Calculated properties

Crystal & Case & Method & Remark & Core-level O 1s binding energy (from the vacuum level of the adsorbate-free surface, calibrated to one measured line) [eV] & Core-level O 1s binding-energy shift (relative to the substrate's own line) [eV] \\
\hline
amorphous SiO₂ surface at a coverage of 4.1 OH per nm² & O atom (in H2HfO2; bonded to H and Hf; one of 2 alike) of the adsorbed product of the step O-H* + O-Hf(OH)3* → (O)2Hf(OH)2* + H2O (earlier: HfCl4 binds at O-H and loses Cl as HCl, then H2O replaces the grafted group's Cl with OH, releasing HCl (three times)), coverage 0.69 per nm² & HSE06 ΔSCF on r2SCAN+rVV10 geometries & its lab check passed, but had no case like this; one small patch, and a learned potential made the glass; the surface is metastable, as it has a lower form; the product may have lower forms & 537.94 & -0.23 \\